First-principles data

[HISS] O vacancy in amorphous In–Ga–Zn–O with a cation ratio In:Ga:Zn of 2:1:1 (remark: a learned potential made the glass; not checked against measurements): sample-to-sample σ of the long-range Em referenced to the deepest site, q = +2 = 0.20 eV
[HSE06 (relaxed in HSE06)] oxygen vacancy in low-density amorphous InGaZnO4 (4.75 g/cm³) (remark: a learned potential made the glass; not checked against measurements): sample-to-sample σ of the long-range Em referenced to the deepest site, q = +2 = 0.16 eV